Computed values

1. TaN (P-62m), boron interstitial (B_i), kick-out configuration with B on the N site, in equilibrium with 1 bar B2H6 and 1 bar H2, provided no compound precipitates: PBEsol on rescaled r2SCAN geometries (remark: not checked against measurements) log10 of the solubility in B atoms per host atom (100 °C) -37.6, log10 of the solubility in B atoms per host atom (400 °C) -18.4, log10 of the solubility in B atoms per host atom (800 °C) -9.4
2. α-quartz SiO2(10-10) with 7.6 vicinal silanols per nm², band of the Si-O stretch of OH bonded to Si (the higher in wavenumber of 2 such; 3 modes per cell) at the reacting site before the step O-H* + HfCl4 → O-HfCl3* + HCl, 1.3 nm² cell: r2SCAN+rVV10 (remark: such values missed their lab check in r2SCAN+rVV10) harmonic wavenumber (intensity-weighted mean) 977 cm-1, harmonic wavenumber with D in place of H 974 cm-1
3. zero-bias MIM junction of FE HfO2(001) (Pca2_1) with W(110) on both sides, ferroelectric thickness 8 cation layers, mismatch strain applied to the bcc W metal, abrupt junctions, one domain, P referred to centrosymmetric cubic fluorite: PBEsol on r2SCAN+rVV10 geometries (remark: the same calculation in r2SCAN+rVV10 missed its lab check; includes any change in the interface's bonding) change in the electron barrier on polarization switching (pointing away from the electrode minus toward it) -0.45 eV
4. zinc blende CdTe, hydrogen–vacancy complex (H_i–Vac_Te), charge -1, atom: Te with 4 Cd at 2.82 to 3.25 Å, 4.3 Å from the defect: PBEsol ΔSCF on r2SCAN geometries (remark: such values missed their lab check, which had only other elements) core-level Te 3d binding-energy shift (relative to the perfect crystal) -0.32 eV